Calculated properties

crystal & system & method & remark & position of the +2/+1 charge transition level relative to the valence-band maximum of 4H-SiC [eV] \\
\hline
O vacancy with added 2 H near the interface of SiO2 on the polar faces of 4H-SiC & d = 0.7 Å into a-SiO$_2$ from interface 2, 4H-SiC(000$\bar{1}$) C face / a-SiO$_2$ & HISS & one site in one model; a metastable level in HSE06; the passivant doesn't stay bonded at the defect; its depth differs with its charge; the same calculation in HSE06 missed its lab check & 1.89 \\